Calculated properties

We ran transition-state theory on r²SCAN+rVV10 on bis(2,4-dimethylpentadienyl)ruthenium adsorbed on a full inhibitor layer of bis(dimethylamino)dimethylsilane (bound by SiMe2(NMe2)2 + H* → SiC4H12N* + C2H7N; 2.1 per nm²) on a-SiO2 with an OH site density of 4.1 sites/nm² (at a gas pressure of 10 Pa, in a 1.45 nm² simulation cell) (remark: not checked against measurements; one patch of a glass that a learned potential made; the slab has a lower form; with estimated vibrations) and found that its log10 of the equilibrium fractional coverage by the intact molecule, ignoring reactions (250 °C) is -7.5.